Simulation summary

Ag2HgBr4 (#65)
functional: r²SCAN+rVV10
shear modulus: 10 GPa
Young's modulus: 27 GPa

CrTaN2 (#194)
functional: PBEsol
shear modulus: 220 GPa
Young's modulus: 535 GPa

Bi2O3F (Amm2)
functional: r²SCAN+rVV10
shear modulus: 35 GPa
Young's modulus: 96 GPa

Ga2GeO5 (#10)
functional: r²SCAN
shear modulus: 89 GPa
Young's modulus: 231 GPa

TaNb5Sn2 (P42/mcm)
functional: r²SCAN
shear modulus: 40 GPa
Young's modulus: 113 GPa

ZnSiBi2 (#122)
functional: r²SCAN+rVV10
shear modulus: 25 GPa
Young's modulus: 64 GPa

Gd2Te2O7 (#227)
functional: r²SCAN
shear modulus: 72 GPa
Young's modulus: 186 GPa

CaGeSI (P-3m1)
functional: r²SCAN+rVV10
shear modulus: 15 GPa
Young's modulus: 38 GPa